DFT results

Task: estimate the GGA-PBEsol result for Cr3Se4 (space group P-1).
Answer: longest Cr bond length in the first coordination shell 2.592 Å

Q: What does r²SCAN give for TaNb2Cr2N5 (space group Imm2)?
A: The longest Cr bond length in the first coordination shell is 2.146 Å.

Q: What does GGA-PBEsol give for WCrNi6 (space group Pmm2) (-2% uniaxial deformation along [010])?
A: The longest Cr bond length in the first coordination shell is 2.511 Å and the mean transverse normal strain is 0.521 %.

Task: estimate the r²SCAN result for Sc2Cr2CSi2 (space group C2/m) (+2% uniaxial strain along [001]).
Answer: longest Cr bond length in the first coordination shell 1.879 Å and mean transverse normal strain -0.591 %